## BN (space group F-43m), B on N's site, charge -1, spin 1/2, about C3v symmetry, nucleus: B with 4 B at 1.60 to 1.73 Å, part of the defect and with the most spin
DD-PBE0 on HSE06 geometries results
isotropic ¹¹B hyperfine coupling a: 2.34 MHz
axial ¹¹B hyperfine coupling b (A∥ = a + 2b): 32.1 MHz
quadrupole coupling eQVzz/h of ¹¹B: 3.73 MHz
net spin on the atom (in its Voronoi cell): 0.346 electrons